DFT results

InGaZnO4 with an amorphous structure, O atom (neighbours Ga at 1.93 Å (which has 6 O), Zn at 1.94 Å (5 O), In at 2.07 Å (5 O)), quenched, defect-free, sample ID 5, 1 eV broadening applied, energy calibrant: measured ZnO peak by LAK with a full core hole on r2SCAN geometries (remark: not checked against measurements; a learned potential made the glass) => peak cross-section of the O K-edge absorption (1st of 3 peaks) 1.08 Mb, peak cross-section of the O K-edge absorption (2nd of 3 peaks) 0.68 Mb, peak cross-section of the O K-edge absorption (3rd of 3 peaks) 0.38 Mb
amorphous In-Ga oxide (In:Ga = 3:1), O atom (of a hydroxyl; neighbours In at 2.18 Å (which has 6 O), In at 2.21 Å (5 O), In at 2.24 Å (6 O); H at 0.988 Å; 0.99 Å from the defect) at interstitial H (charge +1; as a hydroxyl; nearest metals In at 2.5 Å, In at 2.6 Å, In at 2.8 Å, In at 2.9 Å and In at 2.9 Å), 1 eV broadening, energy scale calibrated to ZnO's measured peak by r2SCAN with half a core hole (remark: not checked against measurements; a learned potential made the glass) => peak cross-section of the O K-edge absorption (1st of 2 peaks) 1.04 Mb, peak cross-section of the O K-edge absorption (2nd of 2 peaks) 1.28 Mb
amorphous mixed oxide of indium, gallium and zinc in the atomic proportions 1:3:6, O atom (neighbours Ga at 1.89 Å (which has 4 O), Ga at 1.91 Å (4 O), Zn at 2.06 Å (5 O), Zn at 2.11 Å (4 O)), quenched, defect-free, sample ID 1, 1 eV broadening applied, energy calibrant: measured ZnO peak by LAK with a full core hole on r2SCAN geometries (remark: not checked against measurements; a learned potential made the glass) => peak cross-section of the O K-edge absorption (the only peak) 1.51 Mb
amorphous mixed oxide of indium, gallium and zinc in the atomic proportions 1:1:2, O atom (neighbours Ga at 1.83 Å (which has 4 O), Ga at 1.96 Å (5 O), Zn at 2.00 Å (4 O)), quenched, defect-free, sample ID 1, 1 eV broadening applied, energy calibrant: measured ZnO peak by r2SCAN with half a core hole (remark: not checked against measurements; a learned potential made the glass) => peak cross-section of the O K-edge absorption (1st of 4 peaks) 1.20 Mb, peak cross-section of the O K-edge absorption (2nd of 4 peaks) 0.75 Mb, peak cross-section of the O K-edge absorption (3rd of 4 peaks) 0.85 Mb, peak cross-section of the O K-edge absorption (4th of 4 peaks) 0.60 Mb
amorphous In-Zn oxide (In:Zn = 1:3), O atom (neighbours Zn at 1.98 Å (which has 4 O), In at 2.10 Å (5 O), In at 2.13 Å (5 O), In at 2.40 Å (6 O)), defect-free, quenched sample 1, 1 eV broadening, energy scale calibrated to ZnO's measured peak by r2SCAN with a full core hole (remark: not checked against measurements; a learned potential made the glass) => peak cross-section of the O K-edge absorption (the only peak) 1.28 Mb
amorphous mixed oxide of indium, gallium and zinc in the atomic proportions 5:1:3, O atom (neighbours Zn at 1.95 Å (which has 4 O), Ga at 2.06 Å (5 O), In at 2.10 Å (5 O), In at 2.34 Å (6 O)), quenched, defect-free, sample ID 4, 1 eV broadening applied, energy calibrant: measured ZnO peak by LAK with a full core hole on r2SCAN geometries (remark: not checked against measurements; a learned potential made the glass) => peak cross-section of the O K-edge absorption (1st of 3 peaks) 1.07 Mb, peak cross-section of the O K-edge absorption (2nd of 3 peaks) 0.76 Mb, peak cross-section of the O K-edge absorption (3rd of 3 peaks) 0.43 Mb
Ga2O3 with an amorphous structure, O atom (neighbours Ga at 1.90 Å (which has 4 O), Ga at 2.00 Å (4 O), Ga at 2.12 Å (4 O), Ga at 2.14 Å (5 O); 2.28 Å from the defect) at an O vacancy (charge 0; the missing O was bonded to 3 Ga; nearest metals Ga at 1.5 Å, Ga at 1.7 Å, Ga at 2.0 Å, Ga at 2.8 Å and Ga at 3.1 Å), broadened by 1 eV, energy scale aligned to the experimental peak of ZnO by r2SCAN with a full core hole (remark: not checked against measurements; a learned potential made the glass) => peak cross-section of the O K-edge absorption (1st of 2 peaks) 1.40 Mb, peak cross-section of the O K-edge absorption (2nd of 2 peaks) 0.77 Mb